LAK ΔSCF on r2SCAN geometries predicts that a Ga atom (neighbours O at 1.82, 1.82 and 1.86 Å; H at 1.58 Å; nearest metal In at 2.90 Å; 1.58 Å from the defect) at an O vacancy holding two H (charge 0; as two H on metals; the missing O was bonded to 2 In and 1 Ga; nearest metals Ga at 2.0 Å, In at 2.0 Å, In at 2.2 Å, Ga at 3.2 Å and Ga at 3.4 Å) in amorphous In-Ga-Zn oxide (In:Ga:Zn = 3:2:1) (remark: not checked against measurements; a learned potential made the glass) has a core-level Ga 2p binding-energy shift (relative to its element's mean in the defect-free film) of -0.06 eV.
HSE06 ΔSCF on r2SCAN geometries gives a Ga atom (neighbours O at 1.85, 1.87, 1.90 and 1.95 Å; nearest metal Ga at 2.85 Å; 2.15 Å from the defect) at an O vacancy (charge +2; the missing O was bonded to 3 Ga; nearest metals Ga at 2.1 Å, Ga at 2.1 Å, Ga at 2.2 Å, Ga at 3.1 Å and Ga at 3.1 Å) in Ga2O3 with an amorphous structure (remark: not checked against measurements; a learned potential made the glass; without the cell's charged background, about 0.2 eV higher per unit of positive charge) a core-level Ga 2p binding-energy shift (relative to its element's mean in the defect-free film) of 0.74 eV.
HSE06 ΔSCF on r2SCAN geometries predicts that a Ga atom (neighbours O at 1.83, 1.84 and 1.87 Å; H at 1.62 Å; nearest metal Zn at 2.78 Å; 1.62 Å from the defect) at an O vacancy with one H 2.1 Å away (charge +1; as H on metal; the missing O was bonded to 3 Ga; the metals nearest to the vacant site are Ga at 1.9 Å, Ga at 2.2 Å, Ga at 2.4 Å, Zn at 2.6 Å and Zn at 2.7 Å) in a-GaZnO (Ga:Zn = 1:2) (remark: not checked against measurements; a learned potential made the glass; without the cell's charged background, about 0.2 eV higher per unit of positive charge) has a core-level Ga 2p binding-energy shift (relative to its element's mean in the defect-free film) of 0.18 eV.
r2SCAN ΔSCF on HSE06 geometries gives a Ga atom (bonded to 4 N at 1.93 to 1.96 Å; 2.4 Å from the defect's centre; 3.5 Å into the GaN from the interface at the Ga face (0001) of GaN) at interstitial H (charge +1; 5.0 Å into the GaN from the interface at the Ga face (0001) of GaN) in a stack of pseudomorphic Al0.25Ga0.75N on GaN(0001) (remark: atoms' shifts narrowly missed their lab check; one small model of the interface; the alloy is an ordered stand-in) a core-level Ga 2p binding-energy shift (relative to the mean line inside the GaN without the defect) of 0.42 eV.
LAK ΔSCF on r2SCAN geometries predicts that a Ga atom (neighbours O at 1.80, 1.85, 1.88 and 1.90 Å; nearest metal Zn at 3.07 Å; 2.41 Å from the defect) at interstitial H (charge +1; as a hydroxyl; nearest metals Ga at 2.4 Å, Zn at 2.4 Å, Zn at 2.5 Å, Ga at 2.6 Å and Zn at 2.7 Å) in amorphous Ga-Zn oxide (Ga:Zn = 1:5) (remark: not checked against measurements; a learned potential made the glass; without the cell's charged background, about 0.2 eV higher per unit of positive charge) has a core-level Ga 2p binding-energy shift (relative to its element's mean in the defect-free film) of 0.36 eV.
HSE06 ΔSCF predicts that a Ga atom (bonded to 3 N at 1.87 to 1.89 Å; 3.2 Å from the defect's centre; 1.1 Å into the GaN from the interface at the Ga face (0001) of GaN) at an O vacancy with added H (charge +1; 0.9 Å into the amorphous SiO2 from the interface at the Ga face (0001) of GaN) in a stack of GaN with SiO2 films on its polar faces (remark: atoms' shifts narrowly missed their lab check; one small model of the interface) has a core-level Ga 2p binding-energy shift (relative to the same atom without the defect) of 0.71 eV.
r2SCAN ΔSCF on HSE06 geometries predicts that a Ga atom (bonded to 4 O at 1.84 to 1.97 Å; 2.0 Å from the defect's centre; 2.4 Å into the amorphous InGaZnO4 from the interface) at an O vacancy (charge +2; 2.2 Å into the amorphous InGaZnO4 from the interface) in a stack of all-amorphous SiO2-on-InGaZnO4 stack (remark: atoms' shifts narrowly missed their lab check; one small model of the interface; includes a wider rearrangement of the stack; an unsure alignment; the defect has rebonded away from its first site) has a core-level Ga 2p binding-energy shift (relative to the mean line inside the amorphous InGaZnO4 without the defect) of 0.24 eV.
LAK ΔSCF on r2SCAN geometries gives a Ga atom (neighbours O at 1.89, 1.90, 1.97 and 1.99 Å; H at 1.70 Å; nearest metal Zn at 2.76 Å; 1.7 Å from the defect) at an O vacancy with one H 2.4 Å away (charge -1; as H on metal; the missing O was bonded to 3 Ga; the metals nearest to the vacant site are Ga at 1.5 Å, Ga at 1.7 Å, Ga at 2.1 Å, Ga at 3.1 Å and Zn at 3.4 Å) in a-GaZnO (Ga:Zn = 5:1) (remark: not checked against measurements; a learned potential made the glass; metals trap two of the electrons; without the cell's charged background, about 0.2 eV higher per unit of positive charge) a core-level Ga 2p binding-energy shift (relative to its element's mean in the defect-free film) of -0.22 eV.
HSE06 ΔSCF on r2SCAN geometries gives a Ga atom (with a share of the trapped electrons; neighbours O at 1.89, 1.93 and 1.95 Å; nearest metal Zn at 2.55 Å; 2.29 Å from the defect) at interstitial H (charge -1; as a hydroxyl; nearest metals Ga at 2.3 Å, Zn at 2.3 Å, Zn at 2.6 Å, Zn at 2.7 Å and Zn at 2.8 Å) in amorphous oxide with a metal composition of In:Ga:Zn = 1:3:6 (remark: not checked against measurements; a learned potential made the glass; metals trap two of the electrons, and in HSE06 such forms are almost never as stable as charge +1; without the cell's charged background, about 0.2 eV higher per unit of positive charge) a core-level Ga 2p binding-energy shift (relative to its element's mean in the defect-free film) of -0.50 eV.
PBEsol ΔSCF on r2SCAN geometries predicts that La_Al–Ga_Al in α-Al2O3 (R-3c, #167) (charge -2, atom: Ga with 6 O at 2.06 to 2.51 Å, part of the defect) (remark: such values missed their lab check, which had only other elements) has a core-level Ga 2p binding-energy shift (relative to Ga on Al's site at charge 0) of -2.78 eV.
HSE06 ΔSCF on r2SCAN geometries gives Cd on Ga's site next to a vacancy of Ga in zinc-blende GaP (F-43m) (charge -2, atom: Ga with 4 P at 2.36 to 2.63 Å, 3.5 Å from the defect) (remark: such values missed their lab check, which had only other elements; one k-point can split like atoms by about 0.3 eV) a core-level Ga 2p binding-energy shift (relative to the perfect crystal) of -0.13 eV.
HSE06 ΔSCF predicts that a Ga atom (bonded to 5 O at 1.81 to 2.09 Å; 2.5 Å from the defect's centre; 0.1 Å into the β-Ga2O3 from the interface) at interstitial H (charge +1; 0.1 Å into the amorphous Al2O3 from the interface) in a stack of amorphous Al2O3 on the (-201) surface of β-Ga2O3 (remark: atoms' shifts narrowly missed their lab check; one small model of the interface; the glass has partly ordered) has a core-level Ga 2p binding-energy shift (relative to the mean line inside the β-Ga2O3 without the defect) of 1.04 eV.
r2SCAN ΔSCF gives a Ga atom (with a share of the trapped electrons; neighbours O at 1.85, 1.90 and 1.94 Å; H at 1.94 Å; nearest metal Ga at 2.45 Å; 1.68 Å from the defect) at an O vacancy holding one H (charge -1; as H on metal; the missing O was bonded to 3 Ga; nearest metals Ga at 1.7 Å, Ga at 1.8 Å, Ga at 2.2 Å, Zn at 2.9 Å and Ga at 3.1 Å) in a-GaZnO (Ga:Zn = 2:1) (remark: not checked against measurements; a learned potential made the glass; metals trap two of the electrons; without the cell's charged background, about 0.2 eV higher per unit of positive charge) a core-level Ga 2p binding-energy shift (relative to its element's mean in the defect-free film) of -0.38 eV.
r2SCAN ΔSCF gives the nearest metal to an H on metal at an O vacancy holding one H (charge +1) in amorphous oxide with a metal composition of In:Ga:Zn = 4:1:1 (remark: not checked against measurements; a learned potential made the glass; without the cell's charged background, about 0.2 eV higher per unit of positive charge) a core-level Ga 2p binding-energy shift (relative to its element's mean in the defect-free film, mean over 6 sites where that is Ga) of 0.16 eV, a core-level Ga 2p binding-energy shift (relative to its element's mean in the defect-free film, lowest of 6 sites where that is Ga) of -0.01 eV and a core-level Ga 2p binding-energy shift (relative to its element's mean in the defect-free film, highest of 6 sites where that is Ga) of 0.53 eV.
HSE06 ΔSCF on r2SCAN geometries gives a Ga atom (with a share of the trapped electrons; neighbours O at 1.90, 1.91 and 1.92 Å; nearest metal In at 2.68 Å; 2.62 Å from the defect) at an O vacancy holding one H (charge -1; as H on metal; the missing O was bonded to 3 Ga; nearest metals Ga at 2.0 Å, Ga at 2.0 Å, Ga at 2.6 Å, In at 3.2 Å and Ga at 3.3 Å) in a-InGaO (In:Ga = 1:2) (remark: not checked against measurements; a learned potential made the glass; metals trap two of the electrons, and in HSE06 such forms are almost never as stable as charge +1; without the cell's charged background, about 0.2 eV higher per unit of positive charge) a core-level Ga 2p binding-energy shift (relative to its element's mean in the defect-free film) of -0.82 eV.
PBEsol ΔSCF on HSE06 geometries predicts that a Ga atom (bonded to 4 N at 1.93 to 1.95 Å; 3.0 Å from the defect's centre; 3.3 Å into the Al0.25Ga0.75N from the interface at the metal face (0001) of Al0.25Ga0.75N) at interstitial H (charge +1; 1.4 Å into the Al0.25Ga0.75N from the interface at the metal face (0001) of Al0.25Ga0.75N) in a stack of Al0.25Ga0.75N with Si3N4 films on its polar faces (remark: atoms' shifts narrowly missed their lab check; one small model of the interface) has a core-level Ga 2p binding-energy shift (relative to the same atom without the defect) of 0.37 eV, an initial-state part of the Ga 2p shift (relative to the same atom without the defect) of 0.38 eV and a final-state (screening) part of the Ga 2p shift (relative to the same atom without the defect) of -0.01 eV.
LAK ΔSCF on r2SCAN geometries gives the nearest metal to an H on metal at an O vacancy holding one H (charge -1; with two electrons trapped on metals) in amorphous In-Ga-Zn oxide (In:Ga:Zn = 3:1:2) (remark: not checked against measurements; a learned potential made the glass; without the cell's charged background, about 0.2 eV higher per unit of positive charge; most sites may ionize in a larger cell; most sites are probably less stable than at charge +1) a core-level Ga 2p binding-energy shift (relative to its element's mean in the defect-free film, mean over 4 sites where that is Ga) of 0.00 eV, a core-level Ga 2p binding-energy shift (relative to its element's mean in the defect-free film, lowest of 4 sites where that is Ga) of -0.27 eV, a core-level Ga 2p binding-energy shift (relative to its element's mean in the defect-free film, highest of 4 sites where that is Ga) of 0.50 eV, a core-level Zn 2p binding-energy shift (relative to its element's mean in the defect-free film, mean over 9 sites where that is Zn) of 0.14 eV, a core-level Zn 2p binding-energy shift (relative to its element's mean in the defect-free film, lowest of 9 sites where that is Zn) of -0.48 eV and a core-level Zn 2p binding-energy shift (relative to its element's mean in the defect-free film, highest of 9 sites where that is Zn) of 0.49 eV.
r2SCAN ΔSCF gives a Ga atom (neighbours O at 1.91, 1.95, 2.00 and 2.06 Å; H at 1.67 Å; nearest metal Zn at 2.90 Å; 1.67 Å from the defect) at an O vacancy holding two H (charge +2; as one H on metal and a hydroxyl; the missing O was bonded to 1 In, 1 Ga and 1 Zn; nearest metals Zn at 1.9 Å, Ga at 2.1 Å, In at 2.9 Å, Ga at 3.3 Å and Ga at 3.3 Å) in amorphous oxide with a metal composition of In:Ga:Zn = 1:2:1 (remark: not checked against measurements; a learned potential made the glass; without the cell's charged background, about 0.2 eV higher per unit of positive charge) a core-level Ga 2p binding-energy shift (relative to its element's mean in the defect-free film) of 0.13 eV.
HSE06 ΔSCF on r2SCAN geometries predicts that a Ga atom (neighbours O at 1.81, 1.82, 1.89 and 1.93 Å; nearest metal Ga at 2.79 Å; 2.06 Å from the defect) at an O vacancy (charge +2; the missing O was bonded to 3 Ga; nearest metals Ga at 1.7 Å, Ga at 2.1 Å, Ga at 2.2 Å, Ga at 2.5 Å and Ga at 3.3 Å) in a-InGaO (In:Ga = 1:5) (remark: not checked against measurements; a learned potential made the glass; without the cell's charged background, about 0.2 eV higher per unit of positive charge) has a core-level Ga 2p binding-energy shift (relative to its element's mean in the defect-free film) of 0.54 eV.